DFT results

compound & space group & method & result \\
\hline
triclinic C₂₀H₁₆F₈I₄O₄ & P1̄, No. 2 & r2SCAN+rVV10 & mean Bader atomic volume of carbon 8.1 Å^3; mean Bader atomic volume of hydrogen 6.7 Å^3; mean Bader atomic volume of oxygen 12.7 Å^3; mean Bader atomic volume of iodine 44.1 Å^3; mean Bader atomic volume of fluorine 15.5 Å^3 \\
Au₃Zn (R2) & - & r²SCAN & mean Bader atomic volume of gold 18.4 Å^3; mean Bader atomic volume of zinc 11.2 Å^3 \\
orthorhombic HfCrMn & Imma, No. 74 & r²SCAN & mean Bader atomic volume of hafnium 15.7 Å^3; mean Bader atomic volume of chromium 15.4 Å^3; mean Bader atomic volume of manganese 16.4 Å^3 \\
orthorhombic Mg₃Rh₂Ag & Cmmm, No. 65 & r²SCAN & mean Bader atomic volume of magnesium 5.4 Å^3; mean Bader atomic volume of rhodium 26.6 Å^3; mean Bader atomic volume of silver 23.9 Å^3 \\
LaZn2Al6 & P4/mmm & r²SCAN & mean Bader atomic volume of lanthanum 22.7 Å^3; mean Bader atomic volume of zinc 21.5 Å^3; mean Bader atomic volume of aluminum 16.3 Å^3 \\
tetragonal Li₄OCl₂ & I4/mmm, No. 139 & r²SCAN & mean Bader atomic volume of lithium 3.4 Å^3; mean Bader atomic volume of oxygen 17.7 Å^3; mean Bader atomic volume of chlorine 30.6 Å^3 \\
orthorhombic TaNb₆Zn & Amm2, No. 38 & r²SCAN & mean Bader atomic volume of tantalum 18.8 Å^3; mean Bader atomic volume of niobium 17.5 Å^3; mean Bader atomic volume of zinc 17.1 Å^3 \\
tetragonal Sc₃MnCu₂ & P4/mmm, No. 123 & r²SCAN & mean Bader atomic volume of scandium 12.0 Å^3; mean Bader atomic volume of manganese 25.1 Å^3; mean Bader atomic volume of copper 22.7 Å^3 \\
Y5GeSe4 & I4/m & r²SCAN & mean Bader atomic volume of yttrium 16.1 Å^3; mean Bader atomic volume of germanium 34.5 Å^3; mean Bader atomic volume of selenium 32.0 Å^3 \\
tetragonal TiBi₄ & P4/mcc, No. 124 & r2SCAN+rVV10 & mean Bader atomic volume of titanium 12.4 Å^3; mean Bader atomic volume of bismuth 33.4 Å^3 \\
La5RhIr2 & Cmcm & r²SCAN & mean Bader atomic volume of lanthanum 31.2 Å^3; mean Bader atomic volume of rhodium 37.1 Å^3; mean Bader atomic volume of iridium 37.9 Å^3 \\
monoclinic Ba₆MgAg₃ & P2₁/m, No. 11 & r²SCAN & mean Bader atomic volume of barium 43.0 Å^3; mean Bader atomic volume of magnesium 49.4 Å^3; mean Bader atomic volume of silver 48.4 Å^3 \\
Cu2Te3 & C2/m & r2SCAN+rVV10 & mean Bader atomic volume of copper 13.8 Å^3; mean Bader atomic volume of tellurium 29.0 Å^3 \\
rhombohedral Na₄Pu₃HfTe₈ & R3̄m, No. 166 & r2SCAN+rVV10 & mean Bader atomic volume of sodium 10.2 Å^3; mean Bader atomic volume of plutonium 23.5 Å^3; mean Bader atomic volume of hafnium 15.7 Å^3; mean Bader atomic volume of tellurium 47.0 Å^3 \\
triclinic KAg₅F₈ & P1, No. 1 & r²SCAN & mean Bader atomic volume of potassium 19.0 Å^3; mean Bader atomic volume of silver 17.2 Å^3; mean Bader atomic volume of fluorine 13.4 Å^3 \\
rhombohedral TaV₃Te₈ & R3̄m, No. 166 & r2SCAN+rVV10 & mean Bader atomic volume of tantalum 15.5 Å^3; mean Bader atomic volume of vanadium 11.5 Å^3; mean Bader atomic volume of tellurium 34.6 Å^3 \\
trigonal Rb₃AgMo₂O₈ & P3̄m1, No. 164 & r²SCAN & mean Bader atomic volume of rubidium 25.1 Å^3; mean Bader atomic volume of silver 18.8 Å^3; mean Bader atomic volume of molybdenum 11.1 Å^3; mean Bader atomic volume of oxygen 17.7 Å^3 \\
Ag2Zn4Ga5 & C2/m & r²SCAN & mean Bader atomic volume of silver 18.5 Å^3; mean Bader atomic volume of zinc 15.6 Å^3; mean Bader atomic volume of gallium 17.4 Å^3 \\
tetragonal NbRh₂Pt & P4/mmm, No. 123 & r²SCAN & mean Bader atomic volume of niobium 11.8 Å^3; mean Bader atomic volume of rhodium 15.0 Å^3; mean Bader atomic volume of platinum 17.4 Å^3 \\
Mg5Rh2Au & Pbam & r²SCAN & mean Bader atomic volume of magnesium 6.0 Å^3; mean Bader atomic volume of rhodium 35.0 Å^3; mean Bader atomic volume of gold 33.3 Å^3 \\
monoclinic Sr₂GaAsN & P2₁/m, No. 11 & r²SCAN & mean Bader atomic volume of strontium 19.7 Å^3; mean Bader atomic volume of gallium 19.3 Å^3; mean Bader atomic volume of arsenic 37.7 Å^3; mean Bader atomic volume of nitrogen 19.6 Å^3 \\
TiCoRuSi & F-43m & r²SCAN & mean Bader atomic volume of titanium 8.7 Å^3; mean Bader atomic volume of cobalt 11.9 Å^3; mean Bader atomic volume of ruthenium 17.2 Å^3; mean Bader atomic volume of silicon 12.6 Å^3 \\
monoclinic Ca₂Ga₃Ge & Cm, No. 8 & r²SCAN & mean Bader atomic volume of calcium 14.4 Å^3; mean Bader atomic volume of gallium 23.5 Å^3; mean Bader atomic volume of germanium 27.7 Å^3 \\
HfNi5Pt6 & Cmmm & r²SCAN & mean Bader atomic volume of hafnium 11.1 Å^3; mean Bader atomic volume of nickel 10.4 Å^3; mean Bader atomic volume of platinum 17.1 Å^3 \\
monoclinic CrRh₃Ir₂ & P2₁/m, No. 11 & r²SCAN & mean Bader atomic volume of chromium 9.2 Å^3; mean Bader atomic volume of rhodium 13.9 Å^3; mean Bader atomic volume of iridium 15.8 Å^3 \\
monoclinic CuZnGe₂O₆ & C2/c, No. 15 & r2SCAN+U & mean Bader atomic volume of copper 9.4 Å^3; mean Bader atomic volume of zinc 8.6 Å^3; mean Bader atomic volume of germanium 7.8 Å^3; mean Bader atomic volume of oxygen 12.9 Å^3 \\
trigonal Tl₃Sc(BO₃)₂ & P3̄m1, No. 164 & r²SCAN & mean Bader atomic volume of thallium 26.7 Å^3; mean Bader atomic volume of scandium 8.3 Å^3; mean Bader atomic volume of boron 1.6 Å^3; mean Bader atomic volume of oxygen 14.5 Å^3 \\
Ti2Ge & Pnma & r²SCAN & mean Bader atomic volume of titanium 12.6 Å^3; mean Bader atomic volume of germanium 24.2 Å^3 \\
orthorhombic Tb₂Ni₂Zn & Immm, No. 71 & r²SCAN & mean Bader atomic volume of terbium 17.9 Å^3; mean Bader atomic volume of nickel 18.4 Å^3; mean Bader atomic volume of zinc 18.3 Å^3 \\
tetragonal NbP & I4₁md, No. 109 & r²SCAN & mean Bader atomic volume of niobium 13.9 Å^3; mean Bader atomic volume of phosphorus 18.0 Å^3 \\
rhombohedral Sc₃MoO₆ & R3̄, No. 148 & r2SCAN+U & mean Bader atomic volume of scandium 8.8 Å^3; mean Bader atomic volume of molybdenum 12.5 Å^3; mean Bader atomic volume of oxygen 13.6 Å^3 \\
tetragonal Sc₅Mg₄ & I4/mmm, No. 139 & r²SCAN & mean Bader atomic volume of scandium 22.9 Å^3; mean Bader atomic volume of magnesium 25.2 Å^3 \\